Calculated properties

[LAK on r²SCAN geometries] non-crystalline InGaZnO4 formed by cooling at 270 kelvin per picosecond, In atom (bonded to 6 O; 3.47 Å from the defect) at interstitial H (charge +1; as a hydroxyl; nearest metals Ga at 2.3 Å, Zn at 2.5 Å, Zn at 2.7 Å, In at 2.8 Å and In at 3.5 Å) (remark: such values missed their lab check, which had only other elements; a learned potential made the glass; includes a lasting rearrangement of the glass): QCC C_Q for In-115 = 200 MHz
[transition-state theory on HSE06-D3(BJ)//r²SCAN+rVV10] non-crystalline SiO2 with 4.1 surface OH groups per square nanometer, Mo(CO)6 adsorbed, 1.45 nm² surface unit cell, gas-phase pressure of 10 Pa (remark: not checked against measurements; one patch of a glass that a learned potential made; the slab has a lower form): log10 of the equilibrium fractional coverage of the molecular (non-dissociated) precursor state at 250 °C, ignoring its reactions = -6.0